r2SCAN-L predicts that rhombohedral GaZn3YLa3 [#160] (remark: doubtful: it includes the strain energy of another functional's geometry) has an energy of mixing ΔE_mix (reference states: La4Zn3Ga and Y4Zn3Ga, both in space group R-3m) of 17.02 meV per atom.
DFT-PBEsol gives an As_Si center in β-magnesium orthosilicate (1 in 4) a total spin magnetic moment of the cell of 0.999 μB and a largest single-site spin moment (m_max) of 0.226 μB.
DFT (r2SCAN) gives the (010) facet of monoclinic Al6Cu2NiPt [#8] (8.3 Å film) a surface energy of 1.45 J/m^2.
hybrid DFT (HSE06) predicts that a Be_Sn center in cubic SnTa3 [#223] (6.25% Be) (remark: doubtful: the k-mesh, or the interpolation on it, may be too coarse) has a mean density of states in a window of roughly ±0.4 eV centred on EF of 0.764 states/eV per atom.
In the lab, Al4C3 (R-3m) shows a band gap of 3.0 eV (approximate value). hybrid DFT (HSE06) gives rhombohedral aluminum carbide a calculated maximum gap around the Fermi energy of 2.156 eV and a calculated energy gap between occupied and unoccupied states of 2.156 eV.
HSE12s gives the (11-20) facet of hexagonal Ga2Au2HfLa [#187] (6.7 Å film) a mean density of states in a window of roughly ±0.2 eV centred on EF of 0.626 states/eV per atom.
MACE-MPA-0 (machine-learned potential) gives monoclinic HgZnCd4S4Se2 [#8] a formation energy of -0.58 eV/atom.
DFT-PBEsol gives an Al_Cd center (site 2 of 2) in triclinic Hg4Cd2MgTe7 [#1] (1 in 4) (remark: doubtful) a substitution energy of 0.42 eV.
r2SCAN+rVV10 predicts that the (10-10) facet of hexagonal In2ZnMg6 [#189] (21.0 Å film) has a surface energy of 0.79 J/m^2.
DFT (r2SCAN) gives the (11-20) facet of trigonal NiPdCo4 [#156] (5.1 Å film) a WF of 4.58 eV.
DFT-PBEsol gives a Ca_K center (12-fold site) in tetragonal potassium μ-oxo-bis(pentachlororuthenate(IV)) [#139] (12.5% Ca) a lattice parameter a of 7.072 angstrom, a c lattice constant of 16.84 angstrom and a per-atom volume change ΔV/V0 of -1.284 %.
DFT (r2SCAN) predicts that a V_Rb (q = 0) center (10-fold site) in tetragonal CoRb5TeO2 [#123] (36-atom cell) has an avg. 1NN radial relaxation around the defect (+ outward, − inward) of 0.084 angstrom and a largest host-atom relaxation distance of 0.245 angstrom.